Calculated properties

Within r2SCAN, Ca₄Pt₄CuAg (Pmmm) is found to have a volume of 21.0 Å³/atom.